Computed values

crystal, space group, functional, remark, formation energy [eV/atom]
stannite Cu2CdGeSe4, -, PBEsol+D3, doubtful: it includes the strain energy of another functional's geometry, -0.30
BaCuO4, P-1, HSE, -, -1.04
In8Bi7P, F-43m, r²SCAN, -, -0.08
LaAuMgSb2, P3m1, AM05, -, -0.61
AlGa3P2N2, I4/mmm, r²SCAN, -, 0.18
InGaO2, P3m1, rVV10, -, -1.31
Na2Mg2PAs, P4mm, vdW-DF3-opt2, doubtful: it includes the strain energy of another functional's geometry, -0.65
W2O2I5Br3, P1, r²SCAN+rVV10, -, -1.02
La2Ru2SiGe, Imma, GGA-PBEsol, -, -0.75
ZrPt2SSe5, P3m1, r²SCAN+rVV10, doubtful: it includes the strain energy of another functional's geometry, -0.82
Ge2Te5, C2/m, r²SCAN, -, 0.02
Pd4Si, Cmmm, PET-MAD-S 1.6 (machine-learned potential), -, -0.46
AgInSiTe4, I-4, mBEEF, -, -0.26
CaInCrF6, P312, GGA-PBEsol, -, -2.81
Mg7In, Fm-3m, AM05, -, -0.04
SrCaAu2Ga2, P-3m1, GGA-PBEsol, -, -0.68
NbVSe5, C2, r²SCAN, -, -0.57
LaRhPt, Imma, GGA-PBEsol, -, -0.90
In2AsSb, Cm, r²SCAN, -, -0.30
Rb3VSe4, I-43m, GGA-PBEsol, -, -0.99
HfSe2Br2, C2/m, BEEF-vdW, -, -1.17
MgSc2ZrO6, R3, r²SCAN+D3(BJ)-ATM, doubtful: it includes the strain energy of another functional's geometry, -3.63
Be2SnSiAs4, I-4, vdW-DF-cx, -, -0.18
BaMg2Zn2, Cmmm, LDA, doubtful: it includes the strain energy of another functional's geometry, -0.04
Ta3GaB3, Imm2, PET-OMAD-S (machine-learned potential), doubtful: it relaxed to a cell whose proportions differ from the given one's by over 8%, -0.50
Sb3AlPAs3, R3m, TM, doubtful: it relaxed to a cell whose proportions differ from the given one's by over 8%, 0.11
BaSr3Sn2S8, C2, BEEF-vdW, -, -1.53
W2CuAl, Pmmm, r²SCAN, -, 0.18
BaSe2S, P-421m, PBEsol+D3, -, -1.09
Hg3Zn2Al, Cmmm, r²SCAN, -, 0.20
LaRu2Ga2, I4/mmm, r²SCAN, -, -0.48
MgAl2Te4, P4/nbm, MACE-MPA-0 (machine-learned potential), -, -0.47